formula	space group	case	method	remark	result
bixbyite In2O3	Ia-3	vacancy of In, on the In site with 6 O neighbours at a mean 2.19 Å, net spin 2 μB at charge +1 and 1 μB at charge 0	HSE06	the same atoms are lower as another defect	mass-weighted displacement ΔQ between the charge states (+1/0) 2.94 amu^½ Å; largest displacement of an atom between the charge states (+1/0) 0.17 Å
Si	-	Al-Au pair (AlSi–AuSi), spin state with total moment 1 μB for defect charge +1 and 2 μB for defect charge 0	HSE06	the spin is unsure	mass-weighted displacement ΔQ between the charge states (+1/0) 1.70 amu^½ Å; largest displacement of an atom between the charge states (+1/0) 0.08 Å
zincblende SiGe	-	Pd at the Si position (PdSi), alloy with ordered site occupancy, spin-only moment 1 μ_B at charge state -1, 0 μ_B at charge state -2	HSE06	the spin is unsure	mass-weighted displacement ΔQ between the charge states (-1/-2) 3.60 amu^½ Å; largest displacement of an atom between the charge states (-1/-2) 0.22 Å
GaN	-	Si at the N position (SiN), N↑ − N↓ equivalent to 1 μB at q = +2 and 2 μB at q = +1, higher-lying local minimum at q = +2	DD-r2SCAN	one charge is never the lowest (negative U); the same atoms are lower as another defect	mass-weighted displacement ΔQ between the charge states (+2/+1) 1.75 amu^½ Å; largest displacement of an atom between the charge states (+2/+1) 0.14 Å
beta-Si₃N₄	-	Si-vacancy pair (SiN–VN), 3-fold Si-coordinated N site (mean distance 1.73 Å) and 3-fold Si-coordinated N site (mean distance 1.74 Å), total magnetic moment 1 μB for q = +1 and 0 μB for q = 0, metastable configuration for q = +1	HISS	-	mass-weighted displacement ΔQ between the charge states (+1/0) 1.79 amu^½ Å; largest displacement of an atom between the charge states (+1/0) 0.17 Å
interstitial H near the interface of nitrided SiO2 on 4H-SiC(11-20)	-	5.5 Å deep in the amorphous SiO₂ measured from interface #1, number of bonds: 1 to O for charge +1 e, 1 to Si for charge -1 e	HSE06	one site in one model; its depth differs with its charge; this method missed its lab check; includes rebonding	mass-weighted displacement ΔQ between the charge states (+1/-1) 7.7 amu^½ Å
monoclinic HfO2	P21/c	vacancy of O, on the O site with 3 Hf neighbours at a mean 2.08 Å, net spin 1 μB at charge +1 and 0 μB at charge 0, in a metastable form at charge 0	DD-r2SCAN	-	mass-weighted displacement ΔQ between the charge states (+1/0) 3.40 amu^½ Å; largest displacement of an atom between the charge states (+1/0) 0.17 Å
interstitial O near the Al₂O₃/GaN(0001) interface	-	3.1 Å into the amorphous Al2O3 from interface 1, the Ga face, (0001), of GaN against Al2O3, bonded to 2 Al + 1 O at charge 0, bonded to 3 Al at charge -2	HSE06	one site in one model; a metastable level; this method missed its lab check; includes rebonding	mass-weighted displacement ΔQ between the charge states (0/-1) 5.0 amu^½ Å
N vacancy close to the interface between SiO₂ and the underlying Si₃N₄	-	at a depth of 5.0 Å in amorphous Si₃N₄ from interface 2, 3-fold coordinated by Si	HSE06	one site in one model; this method missed its lab check; includes rebonding	mass-weighted displacement ΔQ between the charge states (+1/-1) 7.8 amu^½ Å
4H-SiC	-	S at the Si position (SSi), k configuration on the Si sublattice, M(q = +1) = 1 μ_B, M(q = 0) = 0 μ_B	HISS	the same atoms are lower as another defect	mass-weighted displacement ΔQ between the charge states (+1/0) 0.93 amu^½ Å; largest displacement of an atom between the charge states (+1/0) 0.10 Å
Ge	-	substitutional Cu atom (CuGe), spin state with total moment 2 μB for defect charge -1 and 1 μB for defect charge -2	r2SCAN	the spin is unsure; depends on the cell's size	mass-weighted displacement ΔQ between the charge states (-1/-2) 1.48 amu^½ Å; largest displacement of an atom between the charge states (-1/-2) 0.05 Å
alpha-quartz SiO2	P3221	Sb on Si's site, net spin 0 μB at charge +1 and 1 μB at charge 0	r2SCAN	-	mass-weighted displacement ΔQ between the charge states (+1/0) 5.78 amu^½ Å; largest displacement of an atom between the charge states (+1/0) 0.71 Å
monoclinic ZrO₂	-	Zr-site vacancy (VZr), N↑ − N↓ equivalent to 0 μB at q = -2 and 1 μB at q = -3, higher-lying local minimum at q = -2	r2SCAN	one charge is never the lowest (negative U)	mass-weighted displacement ΔQ between the charge states (-2/-3) 5.27 amu^½ Å; largest displacement of an atom between the charge states (-2/-3) 0.88 Å
monoclinic Ga₂O₃	-	Cr at the Ga position (CrGa), Ga site type: 4 × O at mean 1.84 Å, spin polarization 0 μB at q = +3 and 1 μB at q = +2	HSE06	-	mass-weighted displacement ΔQ between the charge states (+3/+2) 2.15 amu^½ Å; largest displacement of an atom between the charge states (+3/+2) 0.15 Å
zinc-blende InP	F-43m	Au on In's site, net spin 2 μB at charge 0 and 1 μB at charge -1	r2SCAN	the spin is unsure	mass-weighted displacement ΔQ between the charge states (0/-1) 2.65 amu^½ Å; largest displacement of an atom between the charge states (0/-1) 0.10 Å
AlN	-	Al-site vacancy (VAl), N↑ − N↓ equivalent to 1 μB at q = -2 and 0 μB at q = -3, higher-lying local minimum at q = -2	HSE06	-	mass-weighted displacement ΔQ between the charge states (-2/-3) 1.32 amu^½ Å; largest displacement of an atom between the charge states (-2/-3) 0.13 Å
alpha-Al2O3	R-3c	Cr on Al's site, net spin 2 μB at charge +1 and 3 μB at charge 0	r2SCAN	-	mass-weighted displacement ΔQ between the charge states (+1/0) 0.90 amu^½ Å; largest displacement of an atom between the charge states (+1/0) 0.08 Å
interstitial H near the interface of amorphous SiO2 on amorphous InGaZnO4 (model 2)	-	0.9 Å into the amorphous SiO2 from interface 2, bonded to 1 O at charge +1, bonded to 1 Zn at charge -1	HSE06	one site in one model; one charge is only metastable; its depth differs with its charge; this method missed its lab check; includes rebonding	mass-weighted displacement ΔQ between the charge states (+1/-1) 14.9 amu^½ Å
InGaZnO₄	P2/m	Os at the Ga position (OsGa), ordered cation arrangement, net magnetization 2 μB (q = +1), 3 μB (q = 0)	DD-r2SCAN	-	mass-weighted displacement ΔQ between the charge states (+1/0) 2.73 amu^½ Å; largest displacement of an atom between the charge states (+1/0) 0.20 Å
an O vacancy near the interface of Al2O3 on Si(001)	-	6.7 Å into the amorphous Al2O3 from interface 1, the upper (001) face of Si against Al2O3, at a site bonded to 3 Al	HSE06	one site in one model; a metastable level; includes a wider rearrangement of the stack; not converged with the cell's size; a lower structure may be missing; this method missed its lab check; includes rebonding	mass-weighted displacement ΔQ between the charge states (+2/+1) 10.0 amu^½ Å
O vacancy near the interface of HfO₂/SiO₂ on the (110) surface of Si	-	in a-HfO₂, 2.9 Å from interface 2, the first SiO₂–HfO₂ interface, 4-fold Hf-coordinated site	HSE06	one site in one model; one charge is only metastable; the glass itself may hold the carrier; the defect moves or rebonds away from this site; a nearby site is lower; a lower state of another sort isn't counted; a lower structure may be missing; this method missed its lab check; includes rebonding	mass-weighted displacement ΔQ between the charge states (+2/0) 18.8 amu^½ Å
V_O near the SiO₂/Si(110) interface	-	at a depth of 3.5 Å in amorphous SiO₂ from interface 1, 2-fold coordinated by Si	HSE06	one site in one model; one charge is only metastable; not converged with the cell's size; this method missed its lab check; includes rebonding	mass-weighted displacement ΔQ between the charge states (+2/0) 12.3 amu^½ Å
interstitial H near the Si(001)/HfO₂ interface	-	7.9 Å into the Si from interface 2, the lower (001) face of Si against HfO2, bonded to 2 Si at charge +1, bonded to 1 Si at charge -1	HSE06	one site in one model; its depth differs with its charge; this method missed its lab check; includes rebonding	mass-weighted displacement ΔQ between the charge states (+1/-1) 8.2 amu^½ Å
rutile TiO₂	-	Ag at the Ti position (AgTi), spin state with total moment 1 μB for defect charge -2 and 0 μB for defect charge -3	HISS	depends on the cell's size	mass-weighted displacement ΔQ between the charge states (-2/-3) 1.74 amu^½ Å; largest displacement of an atom between the charge states (-2/-3) 0.18 Å